First-principles data

Within r2SCAN+U, CdMnSnO4 in Imma is found to have a thermal-conductivity-weighted median phonon mean free path Λ_50 at 300 K (Boltzmann transport, r2SCAN with Hubbard U) of 80.7 nm and a 4-phonon to total scattering rate ratio τ_4ph⁻¹/τ_tot⁻¹ for heat-carrying modes (phonon BTE, r2SCAN+U, 300 K) of 4.0 %.
Ca₃Mo₂O₇ in Cc was studied in r2SCAN+U, where its thermal-conductivity-weighted median phonon mean free path Λ_50 at 300 K (Boltzmann transport, r2SCAN with Hubbard U) equals 41.5 nm and its 4-phonon to total scattering rate ratio τ_4ph⁻¹/τ_tot⁻¹ for heat-carrying modes (phonon BTE, r2SCAN+U, 300 K) equals 4.8 %.
Within r2SCAN+U, TlCrP₂O₇ in P2₁/c is found to have a thermal-conductivity-weighted median phonon mean free path Λ_50 at 300 K (Boltzmann transport, r2SCAN with Hubbard U) of 2.6 nm and a 4-phonon to total scattering rate ratio τ_4ph⁻¹/τ_tot⁻¹ for heat-carrying modes (phonon BTE, r2SCAN+U, 300 K) of 18.0 %.
Within r2SCAN+U, nickel ultraphosphate (NiP₄O₁₁) in P2₁/c is found to have a thermal-conductivity-weighted median phonon mean free path Λ_50 at 300 K (Boltzmann transport, r2SCAN with Hubbard U) of 31.5 nm and a 4-phonon to total scattering rate ratio τ_4ph⁻¹/τ_tot⁻¹ for heat-carrying modes (phonon BTE, r2SCAN+U, 300 K) of 21.3 %.
lithium hexafluoromanganate(IV) (Li₂MnF₆) in P4₂/mnm was studied in r2SCAN+U, where its thermal-conductivity-weighted median phonon mean free path Λ_50 at 300 K (Boltzmann transport, r2SCAN with Hubbard U) equals 9.4 nm, its 4-phonon to total scattering rate ratio τ_4ph⁻¹/τ_tot⁻¹ for heat-carrying modes (phonon BTE, r2SCAN+U, 300 K) equals 13.8 % and its enhancement of lattice thermal conductivity by isotopic purification at 300 K (r2SCAN+U) equals 0.26 %.
Within r2SCAN+U, MnZrO₃ in R3c is found to have a thermal-conductivity-weighted median phonon mean free path Λ_50 at 300 K (Boltzmann transport, r2SCAN with Hubbard U) of 47.8 nm and a 4-phonon to total scattering rate ratio τ_4ph⁻¹/τ_tot⁻¹ for heat-carrying modes (phonon BTE, r2SCAN+U, 300 K) of 7.2 %.
Within r2SCAN+U, Cr₂UO₆ in P3̄1m is found to have a thermal-conductivity-weighted median phonon mean free path Λ_50 at 300 K (Boltzmann transport, r2SCAN with Hubbard U) of 96.2 nm and a 4-phonon to total scattering rate ratio τ_4ph⁻¹/τ_tot⁻¹ for heat-carrying modes (phonon BTE, r2SCAN+U, 300 K) of 1.9 %.
Within r2SCAN+U, manganese(II) tellurite (MnTeO₃) in Pnma is found to have a thermal-conductivity-weighted median phonon mean free path Λ_50 at 300 K (Boltzmann transport, r2SCAN with Hubbard U) of 12.8 nm and a 4-phonon to total scattering rate ratio τ_4ph⁻¹/τ_tot⁻¹ for heat-carrying modes (phonon BTE, r2SCAN+U, 300 K) of 8.3 %.